Calculated properties

Rb3Fe5O9 (P-3m1) by r2SCAN+U -> magnetization M 0.00 μB/atom
HfWBe$_4$C$_4$ (P6$_3$/mmc) by r2SCAN -> magnetization M 0.00 μB/atom
CdTiTeO$_6$ (P2$_1$) by r2SCAN -> magnetization M 0.00 μB/atom
sodium trichloromercurate (Pnma) by r2SCAN+rVV10 -> magnetization M 0.00 μB/atom
rhombohedral CoZrF6 (R-3) by r2SCAN+U -> magnetization M 0.00 μB/atom
C$_3$PO$_3$N$_3$ (R3m) by r2SCAN+D4 -> magnetization M 0.00 μB/atom
ZrOs$_3$ (Pm$\bar{3}$m) by r2SCAN -> magnetization M 0.00 μB/atom
Hf3As6O19F4 (P1) by r2SCAN+rVV10 -> magnetization M 0.00 μB/atom
Rb$_3$Y$_4$Sb$_3$S$_{12}$ (P$\bar{1}$) by r2SCAN+rVV10 -> magnetization M 0.00 μB/atom
EuGeF$_6$ (R$\bar{3}$m) by r2SCAN+rVV10 (remark: the magnetic order is undecided) -> magnetization M 0.88 μB/atom
TcO(SO$_4$) (C2/c) by r2SCAN -> magnetization M 0.43 μB/atom
TiRuP (P$\bar{6}$2m) by PBE -> magnetization M 0.00 μB/atom
Cu$_2$V$_3$Cl$_8$ (R$\bar{3}$m) by r2SCAN+rVV10 -> magnetization M 0.00 μB/atom
zinc-blende magnesium telluride by HSE06 -> magnetization M 0.00 μB/atom
Co4RhH (I4/m) by r2SCAN -> magnetization M 1.37 μB/atom
CuGeTa$_4$Te$_4$ (Ibam) by PBE -> magnetization M 0.00 μB/atom
NbSeOF$_7$ (P1) by r2SCAN+D4 -> magnetization M 0.00 μB/atom
Cs$_2$MgSn (Cmcm) by HSE06 -> magnetization M 0.00 μB/atom
NaSbBr$_6$ (R$\bar{3}$) by r2SCAN -> magnetization M 0.00 μB/atom
matlockite-type barium fluoroiodide by HSE06+D3 -> magnetization M 0.00 μB/atom
Li3BiF6 (P21/m) by r2SCAN -> magnetization M 0.00 μB/atom
GdV$_2$B$_6$ (P6/mmm) by r2SCAN -> magnetization M 0.76 μB/atom
BaFeAs$_2$ (P2$_1$/m) by PBE -> magnetization M 0.00 μB/atom
PaBeGe (P4/nmm) by r2SCAN (remark: the magnetic order is undecided) -> magnetization M 0.00 μB/atom